{"formula": "Zn4Cd2SnO8", "sg": "I4/mmm", "xc": "AM05", "remark": "doubtful: the cell and its end members may not have kept one structure", "energy relative to the composition-weighted average of Cd6SnO8 and Zn6SnO8 in their Fm-3m forms [meV/atom]": 75.81}